Within PET-OMat-S (machine-learned potential), Sb(Ta) in Ba3NaO6Ta (R-3c) (1 of 4 replaced) is found to have a substitution energy of 4.79 eV.
Within TM, Al3GaP2Sb2 (010) (Cm) (film thickness 4.1 Å) (remark: doubtful: it includes the strain energy of another functional's geometry) is found to have a surface energy of 0.61 J m-2.
GeSbY2 (Cmcm) was studied in PBEsol (remark: without LO-TO splitting), where its highest optical phonon frequency at Γ equals 208 cm⁻¹.
The (010) surface of Sr2HfPbO6 (P21/c) (11.8 Å film) was studied in TPSS (remark: doubtful: it includes the strain energy of another functional's geometry), where its surface energy equals 1.08 J m-2.
Within HSE03, Al2CuPd6 (001) (Fmmm) (film thickness 6.1 Å) is found to have a work function φ of 4.72 eV.
Ag3Zn4 (I4/mmm) was studied in PET-OMAD-S (machine-learned potential), where its average volume per atom equals 14.9 Å³ per atom.
AgHfZr (110) (P4/mmm) (film thickness 9.0 Å) was studied in LDA (remark: doubtful: it includes the strain energy of another functional's geometry), where its surface energy equals 2.15 J m-2.
Within HSE06, MoNV (100) (P4/nmm) (film thickness 5.8 Å) is found to have a calculated energy band gap of 0.00 eV.
Co(Ta) in O6Ta2V (P42/mnm) (1 of 8 replaced) was studied in r2SCAN (remark: not the ground state), where its net spin magnetization integrated over the cell equals 12 Bohr magnetons and its largest atomic spin magnetic moment equals 2.618 Bohr magnetons.
Within vdW-DF3-opt2, Si(Ge) (9-fold site) in Ge5Pt5Ta4 (P1) (1 of 10 replaced) (remark: doubtful: it includes the strain energy of another functional's geometry) is found to have a substitution energy of -0.21 eV.
Pd3Ta (001) (P21/m) (film thickness 9.0 Å) was studied in r2SCAN, where its work function φ equals 4.80 eV.
The (100) surface of ScNi2Ge2 (I4/mmm) (5.8 Å film) was studied in vdW-DF-C09, where its calculated energy band gap equals 0.00 eV.